Simulation summary

| crystal | case | method | remark | equilibrium trap charge state with E_F at E_v of Si [e] | stable charge state with the Fermi level at the conduction band minimum of Si [e] |
|---|---|---|---|---|---|
| near-interfacial V_Si center in a SiO₂-on-Si(111) stack | 1.9 Å from interface 1 into the Si, bonded to 4 Si atoms | TASK | one site in one model; shallow levels aren't counted; a nearby site is lower; a lower state of another sort isn't counted; the carrier is trapped on other atoms nearby | 0.00 | -2 |
| N on the Si site near the interface of Si₃N₄ on Si(001) | 4.3 Å from interface 1 on the Si side | HSE06 | one site in one model; shallow levels aren't counted | 1 | -1 |